Calculated properties

MgSnSiO5 (space group Amm2), +2.4% uniaxial strain along [001] / DFT (r2SCAN) / ΔE vs. the undeformed cell: 4.124 meV per atom / applied uniaxial stress (σ > 0 for tension): 4.888 GPa